Calculated properties

In3AlO6 (space group R3) | DFT (PBEsol) | theoretical VBM–CBM gap: 1.74 eV
Sb2SeTe2 (space group R3m, no. 160), sheet, 3L | DFT-LDA (remark: doubtful) | EA: 5.28 eV
As2GaIn2Sb (space group P3m1, no. 156), neutral indium monovacancy (site 4 of 4), 36-atom host supercell, chemical potentials taken from the elemental phases | DFT (PBEsol) | formation energy E_f: 1.38 eV
Mo2Si8VW (space group I-4m2, no. 119), neutral silicon monovacancy (next to 3 Mo, 5 Si and 2 W), 24-atom host supercell, chemical potentials taken from the elemental phases | PET-OMat-S (machine-learned potential) | formation energy E_f: 2.72 eV
SeTeW (space group P-3m1, no. 164) | HSE06@PBE | theoretical VBM–CBM gap: 1.07 eV
LuY(10-10) surface (space group R-3m, no. 166), thickness t = 5.0 Å | DFT (PBEsol) | γ_surf: 1.24 J m⁻²
Mg2SnSiN4 (space group I-4), (100) surface, 11.8 Å film | HSE06 hybrid DFT | theoretical min. direct gap: 0.725 eV
CsTlClI (space group P4mm) | DFT (PBE) | B0: 10 GPa